{"compound": "monoclinic Zn6AuPt2", "space_group": "#12", "method": "PET-MAD-S 1.6 (machine-learned potential)", "formation energy [eV atom⁻¹]": -0.4}
{"compound": "tetragonal CuAgBa2Te2F2", "space_group": "#115", "system": "neutral Vac_F defect (site 2 of 2), supercell of 32 atoms", "method": "PBEsol", "net magnetic moment of the simulation cell (spin only) [μB]": 1, "maximum atom-resolved spin moment [μB]": 0.034}
{"compound": "Mg2LaPd", "space_group": "Cmcm", "method": "r2SCAN", "density of states within about 0.4 eV of the Fermi energy [states/eV per atom]": 0.541}
{"compound": "TmPd2Sn", "space_group": "Fm-3m", "method": "HSE06", "density of states within about 0.2 eV of the Fermi energy [states/eV per atom]": 2.175, "spin polarization near the Fermi level [%]": -83.13, "maximum atom-resolved spin moment [μB]": 1.778}